Calculated properties

polar orthorhombic (Pca21) ZrO2 with Gd on 12.5% of the cation sites and compensating vacancies on 3.12% of the O sites ((001) film at 0% biaxial strain, one quasi-random Zr28Gd4O62 cell, single domain, axis 1 the long one and 3 along the polarization as counted from fluorite) was studied in r2SCAN+rVV10 (remark: a more distorted form of the stress-free polar phase is lower), where its clamped-ion piezoelectric constant e33 equals 0.54 C/m², its internal-strain term of e33 equals -1.63 C/m² and its C33 at fixed internal atomic coordinates equals 412 GPa.